beta-MnO2 in No. 136 was studied in r2SCAN+U, where its net magnetic moment equals 0.00 μB per atom.